Calculated properties

| formula | case | method | remark | thermochemical threshold energy at 0 K [eV] |
|---|---|---|---|---|
| gas-phase dissociative ionization e⁻ + AlMe2I → AlMe2 + I⁺ + 2 e⁻ | - | B2GP-PLYP-D3(BJ)//ωB97X-D3(BJ) | not checked against measurements | 14.03 |
| gas-phase EI fragmentation pathway TaOBr2 + e⁻ → TaBr2 + O⁺ + 2e⁻ | - | CCSD(T)//ωB97X-D3(BJ) | not checked against measurements; a large triples correction; a ground state's spin is unsure | 21.66 |
| gas-phase dissociative electron attachment e⁻ + Pd(allyl)H → Pd(allyl) + H⁻ | - | CCSD(T)//ωB97X-D3(BJ) | not checked against measurements | 2.16 |
| gas-phase dissociative electron attachment e⁻ + Al(MeCp)Me2 → Al(MeCp)Me + CH3⁻ | - | r2SCAN-D4//ωB97X-D3(BJ) | not checked against measurements | 3.15 |
| the gas-phase dissociative ionization e⁻ + ZnCl2(NH3) → ZnCl2⁺ + NH3 + 2 e⁻ | - | ωB97M-V//ωB97X-D3(BJ) | not checked against measurements | 12.58 |
| the gas-phase ion-pair formation e⁻ + WO2Cl → WOCl⁺ + O⁻ + e⁻ | - | CCSD(T)//ωB97X-D3(BJ) | not checked against measurements; some of this molecule's thresholds have a large triples correction | 14.25 |
| gas-phase dissociative ionization e⁻ + Cu(OH)(dmap) → Cu(dmap)⁺ + OH + 2 e⁻ | dmap: 1-dimethylamino-2-propoxo | ωB97M-V//ωB97X-D3(BJ) | not checked against measurements | 10.33 |
| gas-phase dissociative electron attachment e⁻ + RuCpMe → RuCp⁻ + CH3 | - | B2GP-PLYP-D3(BJ)//ωB97X-D3(BJ) | not checked against measurements; a ground state's spin is unsure | 2.57 |
| IrOCl2 + Cl⁻ channel of DEA to gaseous IrOCl3 | - | ωB97M-V//ωB97X-D3(BJ) | not checked against measurements | -1.58 |
| dissociative electron ionisation of an isolated AsO2Br molecule into AsOBr⁺, atomic oxygen and 2 outgoing electrons | - | PBE0-D3(BJ)//ωB97X-D3(BJ) | not checked against measurements | 13.12 |
| gas-phase EI fragmentation pathway FeOBr2 + e⁻ → FeOBr + Br⁺ + 2e⁻ | - | CCSD(T)//ωB97X-D3(BJ) | not checked against measurements; some of this molecule's thresholds have a large triples correction | 13.41 |
| reaction CrBr4(g) + e⁻ → CrBr3⁺(g) + Br⁻(g) + e⁻ | - | B2GP-PLYP-D3(BJ)//ωB97X-D3(BJ) | not checked against measurements; the double hybrid and the other functionals disagree; spin-contaminated; a ground state's spin is unsure | 9.19 |
| gas-phase electron-impact dissociative ionization e + GeCl(OH) → GeCl⁺ + OH + 2e | - | B2GP-PLYP-D3(BJ)//ωB97X-D3(BJ) | not checked against measurements | 11.79 |
| gas-phase ion-pair formation e⁻ + Al(vinyl)Cl2 → Al(vinyl)Cl⁺ + Cl⁻ + e⁻ | - | r2SCAN-D4//ωB97X-D3(BJ) | not checked against measurements | 8.57 |
| gas-phase dissociative electron attachment e⁻ + Hf(MeCp)Me → HfMe + MeCp⁻ | - | ωB97M-V//ωB97X-D3(BJ) | not checked against measurements; spin-contaminated | 2.70 |
| gas-phase dissociative electron attachment e⁻ + SiH2Me2 → SiHMe2 + H⁻ | - | CCSD(T)//ωB97X-D3(BJ) | not checked against measurements | 3.26 |
| gas-phase dissociative ionization e⁻ + Si(NMe2)(OEt) → Si(NMe2)⁺ + OEt + 2 e⁻ | - | PBE0-D3(BJ)//ωB97X-D3(BJ) | not checked against measurements; a structure keeps a stray imaginary mode | 10.84 |
| gas-phase EI fragmentation pathway CrO2F2 + e⁻ → CrOF2 + O⁺ + 2e⁻ | - | PBE0-D3(BJ)//ωB97X-D3(BJ) | not checked against measurements; the double hybrid and the other functionals disagree | 17.42 |
| gas-phase electron-impact dissociative ionization InF + e⁻ → F⁺ + In + 2e⁻ | - | r2SCAN-D4//ωB97X-D3(BJ) | not checked against measurements | 22.91 |
| the gas-phase dissociative electron attachment e⁻ + MoO(Me-amd) → MoO + Me-amd⁻ | Me-amd: N,N'-dimethylacetamidinato | B2GP-PLYP-D3(BJ)//ωB97X-D3(BJ) | not checked against measurements | 3.06 |
| the gas-phase ion-pair formation e⁻ + GaHF2 → GaF2⁺ + H⁻ + e⁻ | - | r2SCAN-D4//ωB97X-D3(BJ) | not checked against measurements | 11.98 |
| gas-phase ion-pair formation e⁻ + SnH2Et → SnHEt⁺ + H⁻ + e⁻ | - | PBE0-D3(BJ)//ωB97X-D3(BJ) | not checked against measurements | 9.18 |
| gas-phase dissociative electron attachment e⁻ + SiCpCl → SiCp⁻ (rearranged) + Cl | - | r2SCAN-D4//ωB97X-D3(BJ) | not checked against measurements; a ground state's spin is unsure | 3.85 |
| the gas-phase dissociative ionization e⁻ + InMe(NMe2)2 → InMe(NMe2) + NMe2⁺ + 2 e⁻ | - | r2SCAN-D4//ωB97X-D3(BJ) | not checked against measurements; a ground state's spin is unsure; the ion is taken intact, though it has a lower isomer | 10.77 |
| NH2⁻ formation from gaseous GeF(NH2) by electron-induced ion-pair dissociation, leaving GeF⁺ | - | PBE0-D3(BJ)//ωB97X-D3(BJ) | not checked against measurements | 10.82 |
| gas-phase dissociative ionization e⁻ + SiMe3(acac) → SiMe3⁺ + acac + 2 e⁻ | acac: acetylacetonato | PBE0-D3(BJ)//ωB97X-D3(BJ) | not checked against measurements | 10.25 |
| the gas-phase dissociative ionization e⁻ + Te(iPr)F → TeF⁺ + iPr + 2 e⁻ | - | ωB97M-V//ωB97X-D3(BJ) | not checked against measurements | 11.31 |
| gas-phase dissociative ionization e⁻ + PMe2(NEt2) → PMe(NEt2)⁺ + CH3 + 2 e⁻ | - | ωB97M-V//ωB97X-D3(BJ) | not checked against measurements | 8.95 |
| gas-phase dissociative electron attachment e⁻ + Si(OH)(OtBu)3 → Si(OtBu)3⁻ + OH | - | PBE0-D3(BJ)//ωB97X-D3(BJ) | not checked against measurements | 4.50 |
| gas-phase dissociative ionization e⁻ + TiF4(PMe3) → TiF4⁺ + PMe3 + 2 e⁻ | - | ωB97M-V//ωB97X-D3(BJ) | not checked against measurements | 15.02 |
| WSCl2 + Cl⁻ channel of DEA to gaseous WSCl3 | - | B2GP-PLYP-D3(BJ)//ωB97X-D3(BJ) | not checked against measurements; a ground state's spin is unsure | 0.49 |
| gas-phase dissociative ionization e⁻ + TaCl3(NEtMe) → TaCl2(NEtMe)⁺ + Cl + 2 e⁻ | - | PBE0-D3(BJ)//ωB97X-D3(BJ) | not checked against measurements | 11.05 |